DFT results

Sn5Te4 (I4/m) by r²SCAN+rVV10 => net spin moment 0.00 μB/atom
YCo4Si2 (100) surface (P42/mnm, no. 136) by r²SCAN => surface energy γ 2.02 J m⁻²
ZrMn2Ru3 (P-3m1) by r²SCAN => volume 15.0 Å³ per atom
TaNb3Be4B4 (101) surface (P42cm, no. 101) by r²SCAN => surface energy γ 3.37 J m⁻²
Mn2FeAs (Pmmm) by r²SCAN => formation energy -0.15 eV/atom
MgSn2VO6 (R3, no. 146), start: HSE06 by G₀W₀@HSE06 => bandgap from single-shot GW on top of HSE06 1.67 eV, minimum direct quasiparticle gap within a single spin channel (G_0W_0, HSE06 starting point) 1.68 eV, energy separation between spin-up and spin-down conduction band minima from one-shot GW on HSE06 0.00 eV, splitting between majority- and minority-spin valence band edges in HSE06-based G0W0 0.00 eV
VZnC (P1, no. 1) by r²SCAN => volume 11.5 Å³ per atom
SiTeS4 (P-1) by r²SCAN+rVV10 => net spin moment 0.00 μB/atom
Ba4Zn3Fe2Si3O16 (P21, no. 4) by r²SCAN => largest local moment 3.56 μ_B, lowest energy among non-FM spin configurations, referenced to FM -155.3 meV per magnetic atom
BaLaYHfO6 (P21, no. 4) by r²SCAN => volume 14.9 Å³ per atom
Cu3PdSbSe5 (P3m1, no. 156) by r²SCAN+rVV10 => volume 20.9 Å³ per atom
InV2O4 (I41/amd, no. 141) by r²SCAN+U => incompressibility 181 GPa